When rock-salt MgO with 2 Li on Mg sites and 2 F on O sites in a 16-formula-unit supercell (lowest arrangement found, stress-free, space group Fmmm, pseudocubic axes a ≤ b ≤ c) is calculated with PBEsol on r²SCAN+rVV10 geometries (remark: not checked against measurements), the average a-axis dynamical effective charge of magnesium is 1.93 e, the ⟨Z*_bb⟩ of Mg is 1.95 e, the mean Z*_cc(Mg) is 1.95 e, the average a-axis dynamical effective charge of lithium is 1.13 e, the ⟨Z*_bb⟩ of Li is 1.02 e and the mean Z*_cc(Li) is 1.02 e. When (Mg, W) co-doped rutile TiO2 with 1 Mg and 1 W on Ti sites in 16 formula units (lowest arrangement found, stress-free, space group Fmm2, the ideal rutile cell's axes a ≤ b) is calculated with PBEsol on r²SCAN+rVV10 geometries (remark: not checked against measurements), the average a-axis dynamical effective charge of magnesium is 2.25 e, the ⟨Z*_bb⟩ of Mg is 2.25 e, the mean Z*_cc(Mg) is 2.79 e, the average a-axis dynamical effective charge of oxygen is -3.03 e, the ⟨Z*_bb⟩ of O is -3.03 e and the mean Z*_cc(O) is -3.61 e.